Calculated properties

[r2SCAN+D3(BJ)] rhombohedral VHf3Te8 (R-3m), ultrathin sheet, 2 layers (remark: doubtful): cleavage energy E_cl = 0.0 J m-2